Within r2SCAN+rVV10, a Ta atom (bonded to 5 Cl, and to O of the surface) of intact adsorbed TaCl5 on bare MgO(100) surface (0.71 nm⁻² coverage) (remark: a bond of the surface opens) is found to have a shortest bond length Ta-Cl of 2.34 Å, a longest bond length Ta-Cl of 2.39 Å, a bond length Ta-O (to the surface) of 1.93 Å and a height above the adsorbate-free surface's top heavy atom of 2.6 Å.